First-principles data

formula	case	method	remark	result
gaseous MnCp(CO)2(NCMe)	name: (acetonitrile)dicarbonyl(cyclopentadienyl)manganese	r2SCAN-D4//ωB97X-D3(BJ)	not checked against measurements; the double hybrid and the other functionals disagree; the ion may have a lower form	AEA (anion consists of loosely bound fragments) 0.76 eV
gaseous MgCp2(OH2)	name: aquabis(cyclopentadienyl)magnesium	PBE0-D3(BJ)//ωB97X-D3(BJ)	not checked against measurements; more diffuse functions might bind the anion more	adiabatic EA (anion rearranges during geometry optimization) 0.22 eV; vertical detachment energy of the rearranged negative ion 0.24 eV
gaseous BMe2(CH2Ph)	name: (benzyl)dimethylborane	CCSD(T)//ωB97X-D3(BJ)	not checked against measurements; the ion is at best metastable	adiabatic EA (anion rearranges during geometry optimization) -0.42 eV; vertical detachment energy of the rearranged negative ion 0.49 eV
gaseous Mo(PH3)	name: (phosphine)molybdenum	ωB97M-V//ωB97X-D3(BJ)	not checked against measurements; a species has a lower, rearranged form	AEA (anion consists of loosely bound fragments) 0.61 eV
gaseous Mo(iPrCp)	name: (isopropylcyclopentadienyl)molybdenum	PBE0-D3(BJ)//ωB97X-D3(BJ)	-	adiabatic electron affinity 0.97 eV
gaseous AsMe2(OiPr)	name: isopropoxydimethylarsine	PBE0-D3(BJ)//ωB97X-D3(BJ)	not checked against measurements; the ion is at best metastable	adiabatic electron affinity -0.57 eV; vertical detachment energy of the anion 0.97 eV
gaseous In(NMe3)	name: (trimethylamine)indium	r2SCAN-D4//ωB97X-D3(BJ)	not checked against measurements; another form is lower in this method	AEA (anion consists of loosely bound fragments) 0.17 eV; anion VDE (anion is a weakly bound complex of fragments) 0.53 eV
gaseous Sc(NHMe)3	name: tris(methylamido)scandium	r2SCAN-D4//ωB97X-D3(BJ)	not checked against measurements; the ion is at best metastable	adiabatic electron affinity 0.20 eV; vertical detachment energy of the anion 0.48 eV
gaseous Htriaz	name: 1,3-diisopropyltriazene	CCSD(T)//ωB97X-D3(BJ)	more diffuse functions might bind the anion more; the ion is at best metastable	adiabatic electron affinity -0.61 eV
gaseous Zr(SiMe3)(OMe)3	name: trimethoxo(trimethylsilyl)zirconium	B2GP-PLYP-D3(BJ)//ωB97X-D3(BJ)	not checked against measurements; the ion is at best metastable; a dipole-bound anion wouldn't show in this basis	adiabatic electron affinity -0.19 eV
gaseous Ni(CO)2(NCMe)	name: (acetonitrile)dicarbonylnickel	B2GP-PLYP-D3(BJ)//ωB97X-D3(BJ)	not checked against measurements; the ion may have a lower form	adiabatic electron affinity 0.16 eV
gaseous TaOCl	name: chlorooxotantalum	PBE0-D3(BJ)//ωB97X-D3(BJ)	not checked against measurements; a ground state's spin is unsure; lacks the spin-orbit correction; lacks much of the ion's spin-orbit lowering	adiabatic electron affinity 1.65 eV
gaseous ZrO2	name: zirconium dioxide	B2GP-PLYP-D3(BJ)//ωB97X-D3(BJ)	this method's mean absolute error is over its lab check's limit	adiabatic electron affinity 1.59 eV
gaseous SiF3(NHtBu)	name: (tert-butylamino)trifluorosilane	CCSD(T)//ωB97X-D3(BJ)	not checked against measurements; the ion is at best metastable; a dipole-bound anion wouldn't show in this basis	adiabatic electron affinity -0.93 eV
gaseous V(NtBu)I3	name: (tert-butylimido)triiodovanadium	B2GP-PLYP-D3(BJ)//ωB97X-D3(BJ)	not checked against measurements; the double hybrid and the other functionals disagree; spin-contaminated	adiabatic electron affinity 1.52 eV
gaseous W(CO)5(CNMe)	name: pentacarbonyl(methyl isocyanide)tungsten	B2GP-PLYP-D3(BJ)//ωB97X-D3(BJ)	not checked against measurements	AEA (anion consists of loosely bound fragments) 0.21 eV; anion VDE (anion is a weakly bound complex of fragments) 2.68 eV
gaseous Co(acac)	name: (acetylacetonato)cobalt	B2GP-PLYP-D3(BJ)//ωB97X-D3(BJ)	not checked against measurements; spin-contaminated; an electronic state is unsure; this method's vertical and adiabatic electronic energies are in an impossible order, so at least one is poor	adiabatic electron affinity 0.61 eV
gaseous Fe(CO)2(PF3)	name: dicarbonyl(trifluorophosphine)iron	ωB97M-V//ωB97X-D3(BJ)	not checked against measurements; a ground state's spin is unsure	adiabatic electron affinity 1.62 eV
gaseous VO	name: vanadium monoxide	B2GP-PLYP-D3(BJ)//ωB97X-D3(BJ)	this method's mean absolute error is over its lab check's limit; spin-contaminated	adiabatic electron affinity 0.96 eV
gaseous Sc(allyl)2	name: bis(allyl)scandium	ωB97M-V//ωB97X-D3(BJ)	not checked against measurements; a ground state's spin is unsure	adiabatic electron affinity 0.41 eV
gaseous Ti(OMe)3(OMe2)	name: (dimethyl ether)trimethoxotitanium	ωB97M-V//ωB97X-D3(BJ)	not checked against measurements; the ion is at best metastable	AEA (anion consists of loosely bound fragments) -0.10 eV